Within PET-MAD-S 1.6 (machine-learned potential), Zn₅S₃SeTe (space group Imm2) (remark: without LO-TO splitting) is found to have a highest optical phonon frequency at Γ of 313 cm-1. Within PBEsol+SOC, RbKAu₂SeS (space group Amm2) (+1% biaxial strain in the (001) plane, other dimensions held) is found to have a calculated energy gap of 1.72 eV. Within r²SCAN+D3(BJ)-ATM, ScGaO₃ (space group R32) is found to have a m_e* of 0.51 mₑ. AlGa₃P₄ (space group P3m1) (+5.4% shear strain between [0001] and [1-100]) was studied in PBEsol (remark: without LO-TO splitting), where its highest optical phonon frequency at Γ equals 441 cm-1.